Simulation summary

1. S$_{8}$Se$_{2}$Ta$_{2}$W$_{3}$ (#1), substitutional vanadium impurity at the Ta site (site 2 of 2), 1 in 4: DFT (LDA) (remark: doubtful: it includes the strain energy of another functional's geometry) substitution energy 0.52 eV
2. In$_{5}$MgNi (#123), substitutional Ca impurity at the Mg site (Ca$_{\mathrm{Mg}}$), 1 in 4: DFT-PBEsol density of states within about 0.4 eV of the Fermi level 0.433 states/eV per atom
3. Ba$_{2}$FO$_{3}$Y (#129), (100) facet, 10.8 Å film: BLYP surface energy 0.64 J/m2
4. KNaO$_{4}$PTl (#82): DFT-r2SCAN mean electron effective mass 0.82 m_e
5. HfS$_{6}$TiW (#149): DFT-r2SCAN (remark: doubtful: it includes the strain energy of another functional's geometry) energy of mixing from WTi2S6 and WHf2S6 in the P-31m structure -0.334 meV/atom
6. ordered Mg$_{0.8}$Zn$_{0.2}$Y (#123): DFT-HSE06 elastic constant C33 58.62 GPa, elastic constant C44 47.41 GPa, Poisson's ratio (Hill average) 0.240
7. Cr$_{3}$GaSe$_{8}$Ti (#160), neutral missing Se atom (v$_{\mathrm{Se}}$) (next to 3 Cr), 26-atom cell: DFT-PBEsol (remark: doubtful: the moment doesn't fit the electron count, so bands are partly filled on this k-mesh) density of states within about 0.4 eV of the Fermi level 0.327 states/eV per atom, spin polarisation near the Fermi level -1.94 %, net spin moment of the cell 19.06 μB, largest spin moment on one atom 3.044 μB
8. HgMg$_{2}$S$_{3}$ (#43): DFT-PBEsol bulk modulus 58 GPa
9. Y6AlTe2 (P-62m), neutral Te-on-Y antisite (11-fold site), 27-atom cell: DFT-r2SCAN mean outward shift of the defect site's first shell of neighbours -0.032 Å, largest shift of a host atom 0.918 Å
10. MnPt$_{6}$Y (#123): DFT-PBEsol density of states within about 0.4 eV of the Fermi level 0.749 states/eV per atom, spin polarisation near the Fermi level 17.53 %, largest spin moment on one atom 3.797 μB
11. Ag$_{6}$F$_{8}$Sr (#148), substitutional Cl impurity at the F site (Cl$_{\mathrm{F}}$) (7-fold site), 1 in 24: evGW0@r²SCAN calculated widest gap near the Fermi level 2.923 eV, calculated gap between filled and empty levels 2.923 eV
12. MgNbGa2 (P4/mmm), Cd substituting for Mg, 1 in 8: DFT-r2SCAN lattice constant a 4.124 Å, lattice constant c 3.889 Å, mean distance from the doped site to its 12 nearest neighbours 2.890 Å, change in volume per atom 0.487 %
13. Ir2Pt (I4/mmm): DFT-HSE06 calculated band gap 0.00 eV
14. ScRuGa (P-62m), neutral Ga vacancy (next to 3 Ru and 6 Sc), 27-atom cell: DFT-r2SCAN density of states within about 0.4 eV of the Fermi level 0.504 states/eV per atom
15. AuCsSSe$_{2}$ (#15), (001) facet, 3.5 Å film: HSE06+BSE binding energy of the lowest direct exciton 2.373 eV, energy of the lowest bright exciton 1.097 eV
16. CaMg2Cu2 (C2/m), (001) surface, 10.0 Å film: DFT-r2SCAN surface energy 0.90 J/m2
17. W2Co3Pt4 (C2/m), (100) surface, 12.1 Å film: DFT-PBEsol mean distance to the nearest neighbour 2.518 Å, distance between the film's outermost nuclei 10.64 Å, shortest distance between two atoms 2.419 Å
18. RhAgP2O8 (P-1), neutral Ag-on-P antisite, 36-atom cell: DFT-PBEsol (remark: doubtful: it relaxed to a cell whose proportions differ from the given one's by over 8%) density of states within about 0.4 eV of the Fermi level 0.411 states/eV per atom, spin polarisation near the Fermi level 0.74 %, net spin moment of the cell 1.505 μB, largest spin moment on one atom 0.397 μB
19. Fe$_{2}$Nb$_{4}$NiPtSn$_{4}$ (#82): DFT (LDA) energy of mixing from Nb2FePtSn2 and Nb2FeNiSn2 in the I-42d structure 7.464 meV/atom
20. Pd$_{8}$Ti (#139): DFT-PBEsol density of states within about 0.2 eV of the Fermi level 0.973 states/eV per atom
21. weberite-type Ag2CoAlF7: HISS calculated widest gap near the Fermi level 4.433 eV, calculated gap between filled and empty levels 4.433 eV, largest spin moment on one atom 2.751 μB
22. Ba$_{3}$F$_{3}$Se (#148), substitutional As impurity at the Se site (As$_{\mathrm{Se}}$), 1 in 4: DFT-HSE06 calculated widest gap near the Fermi level 0.597 eV, calculated gap between filled and empty levels 0.108 eV, net spin moment of the cell 1 μB, largest spin moment on one atom 0.013 μB
23. braggite (PdPt$_{3}$S$_{4}$), substitutional I impurity at the S site (I$_{\mathrm{S}}$), 1 in 16: DFT-r2SCAN calculated widest gap near the Fermi level 0.391 eV, calculated gap between filled and empty levels 0.000 eV
24. KLi$_{2}$Sb (#59): DFT-HSE06 mean electron effective mass 0.27 m_e